At the GW (G0W0 from r2SCAN) level, Mg$_{2}$Cd$_{5}$STe$_{6}$ in #160 (+1.2% biaxial strain in the (0001) plane) shows a theoretical smallest direct gap of 1.428 eV.

According to DFT (LDA), BaGa2 in Fd-3m has a density of states within about 0.2 eV of the Fermi energy of 0.599 states/eV per atom.